Simulation summary

crystal; space group; system; functional; remark; calculated lowest direct bandgap [eV]
anti-Ruddlesden–Popper Ca4As2O; -; -; DD-RSH-CAM; -; 2.409
trigonal K1 Se2 Y1; P-3m1; -; LDA (VWN); -; 2.250
Mg2Pb2SnS5; R3m; at 2 GPa; PBEsol; doubtful: the gap is so narrow that the bands may be crossed or inverted; 0.580
monoclinic O6 Pd1 Sr2 Te1; C2/m; -; HSE06; -; 3.216
B3N2As; C222; on the lattice of B3N2P; r²SCAN; -; 0.847
trigonal Ga6 In2 S1 Se7; P3m1; under biaxial strain of +1% in the (0001) plane, other dimensions fixed; r2SCAN+D4; -; 0.996
orthorhombic Mg5 S3 Se1 Te1; Imm2; -; r2SCAN+D3(BJ)+SOC; -; 2.329
AgF2H; P63/mmc; +4.5% shear strain between [1-100] and [0001]; RS-DDH; -; 6.161
Ca3AsBrCl2; P4/mmm; -; LDA; -; 1.525
monoclinic Br1 Cl1 I1 La1; Pm; -; HSE06; -; 3.920
cubic Au1 Ga1 Zr1; F-43m; +1.5% uniaxial strain parallel to [001]; rMGGAC; -; 0.617
BaPbF6; R-3; +2.25% shear strain between [1-100] and [0001]; HSE12s; -; 5.996